First-principles data

Compound, System, Theory, Remark, Reactive adsorption energy from the gas (negative if exothermic) [eV]
"Hf(NMe2)4 adsorbed on bare WC(0001), ending in W", "coverage 1.14 per nm², reacted: split into HfC8H23N4 (on W) and H (on W), 1 C-H bond opened", rev-vdW-DF2, the same calculation in r2SCAN+rVV10 missed its lab check; other products may be lower, -5.01
"MeOH adsorbed on GaN(0001), with three Cl for every four top Ga atoms", "coverage 0.95 per nm², reacted: its O on 1 Ga, Cl came loose from the slab, and in the surface 6 Ga-Cl bonds opened and 2 Ga-Cl bonds formed", rev-vdW-DF2//r²SCAN+rVV10, not checked against measurements; the slab has an unscreened polarization field; other products may be lower, -0.49
atomic N on the α-cristobalite SiO2(101) surface carrying 4.9 NH2 per nm², "coverage 0.61 per nm², reacted: N2H2 (with NH2 from the surface, on Si)", r²SCAN+rVV10, "not checked against measurements; the surface is metastable, as it has a lower form; other products may be lower", -2.42
"GaMe3 adsorbed on Si(100)-(2×1), with one Br on each dimer atom", "coverage 0.85 per nm², reacted: split into GaC2H6Br (with Br from the surface, unbound) and CH3 (on Si), 1 Ga-C bond opened", ωB97M-V//r²SCAN+rVV10, not checked against measurements; other products may be lower, -1.36
"N2O on unpassivated, bare Al(111)", "coverage 0.91 per nm², reacted: split into N2 (unbound) and O (on Al), 1 N-O bond opened", vdW-DF2, the same calculation in r2SCAN+rVV10 missed its lab check; other products may be lower, -5.50
CF4 adsorbed on the clean β-Si3N4(0001) surface, "coverage 0.67 per nm², reacted: split into CF2 (on N) and 2 × F (on Si), 2 C-F bonds opened", HSE06-D3//r²SCAN+rVV10, "not checked against measurements; the surface is metastable, as it has a lower form; other products may be lower", -5.47
"ZnEt2 adsorbed on bare tetragonal SrTiO3(001), TiO2-ended", "coverage 0.83 per nm², reacted: split into ZnC2H5 (on O) and C2H5 (on Ti), 1 Zn-C bond opened", r²SCAN+rVV10, not checked against measurements; the real surface's reconstruction is left out; other products may be lower, -1.78
WF6 adsorbed on a clean amorphous Al2O3 surface, "coverage 0.90 per nm², reacted: split into WF5 (on Al and O) and F (on Al), 1 W-F bond opened", r²SCAN+rVV10, "not checked against measurements; one small patch, and a learned potential made the glass; other products may be lower", -3.31
ZnEt2 adsorbed on bare Re(0001), "coverage 0.95 per nm², reacted: split into ZnC2H5 (on Re) and C2H5 (on Re), 1 Zn-C bond opened", r²SCAN+rVV10, this method missed its lab check, -2.93
"SiH3(NMe2) adsorbed on zinc-blende ZnS(110), with one H2S for each top Zn, a third of them split into SH and H", "coverage 0.82 per nm², reacted: SiC2H10N (with H from the surface, unbound)", r²SCAN+rVV10, "not checked against measurements; the surface is metastable, as it has a lower form; other products may be lower", -0.88
hexafluorobutadiene adsorbed on bare bixbyite Y2O3(111), "coverage 0.52 per nm², reacted: split into 2 × F (on Y) and C4F4 (on O and Y), 2 C-F bonds opened", HSE06-D3//r²SCAN+rVV10, not checked against measurements; other products may be lower, -6.37
"Ta(NMe2)5 adsorbed on fluorinated rutile TiO2(110), with 5.2 terminal F and 5.2 bridging F per nm²", "coverage 0.87 per nm², reacted: TaC10H30N5F (with F from the surface, unbound), 1 N-N bond formed", r²SCAN+rVV10, "not checked against measurements; electrons probably enter the slab's conduction band, so it's sensitive to the cell and method; depends on the slab's thickness; the surface is metastable, as it has a lower form; other products may be lower", -1.92
HfCp(NMe2)3 adsorbed on bare C54-TiSi2(001), "coverage 0.64 per nm², reacted: split into HfC6H18N3 (on Si and Ti) and C5H5 (on Ti), 5 Hf-C bonds opened", rev-vdW-DF2, "not checked against measurements; the thin slab distorts; the surface is metastable, as it has a lower form; other products may be lower", -2.40
"C2H4 on Si0.5Ge0.5(100) whose Si–Ge dimers carry OH on Si and H on Ge, alternating sides along the row", "coverage 0.82 per nm², reacted: 1 of its C on 1 Si, 1 of its C on 1 Ge, inserted into a surface bond, and in the surface 1 Ge-Si bond opened", RPBE-D3//r²SCAN+rVV10, not checked against measurements; one random arrangement of the alloy; other products may be lower, -1.05
MoCl5 adsorbed on the clean β-Ga2O3(010) surface, "coverage 0.73 per nm², reacted: split into MoCl3 (on O) and 2 × Cl (on Ga), 2 Mo-Cl bonds opened", rev-vdW-DF2//r²SCAN+rVV10, "not checked against measurements; the surface is metastable, as it has a lower form; other products may be lower", -4.57
B2H6 on the clean wurtzite ZnO(10-10) surface, "coverage 0.75 per nm², reacted: 1 of its B on 1 O, 1 of its H on 1 Zn, 1 of its B on 1 Zn, rearranged, and in the adsorbate 1 B-H bond opened", RPBE-D3//r²SCAN+rVV10, not checked against measurements; other products may be lower, -1.72
"SiH2(NHtBu)2 adsorbed on W(110), with half a layer of O in threefold hollows (2×1)", "coverage 0.59 per nm², reacted: split into SiC8H21N2 (on O) and H (on W), 1 Si-H bond opened", vdW-DF2, not checked against measurements; other products may be lower, -1.46
"SiH2Cl2 adsorbed on hydroxylated MgO(111), with 13.1 bridging OH per nm²", "coverage 1.09 per nm², reacted: split into SiH2 (on O) and 2 × Cl (unbound), 2 Si-Cl bonds opened", ωB97M-V//r²SCAN+rVV10, not checked against measurements; other products may be lower, -0.85
"SiH2(NEt2)2 adsorbed on fluorinated rutile SnO2(110), with 4.7 terminal F and 4.7 bridging F per nm²", "coverage 0.58 per nm², reacted: split into SiC8H21N2F (with F from the surface, unbound) and H (on Sn), 1 Si-H bond opened", RPBE-D3//r²SCAN+rVV10, not checked against measurements; depends on the slab's thickness; other products may be lower, -2.41
F2/AlN(10-10) adsorption system with a bare substrate, "coverage 1.08 per nm², reacted: split into 2 × F (on Al), 1 F-F bond opened", RPBE-D3//r²SCAN+rVV10, not checked against measurements, -6.37
CF2 adsorbed on As-S dimer-terminated GaAs(100)-(2×2), "coverage 0.78 per nm², reacted: its C on 1 As and 1 S, inserted into a surface bond, and in the surface 1 As-S bond opened", r²SCAN+rVV10, not checked against measurements; other products may be lower, -2.11
HBr/TaC(100) adsorption system with a bare substrate, "coverage 0.78 per nm², reacted: split into Br (on Ta) and H (on Ta), 1 Br-H bond opened", rev-vdW-DF2, the same calculation in r2SCAN+rVV10 missed its lab check, -1.67